Calculated properties

HfPtGe (P-62m) | r²SCAN | average volume per atom 16.9 Å3/atom
CdHg2C3N6 (C2/m) | HSE | average volume per atom 13.9 Å3/atom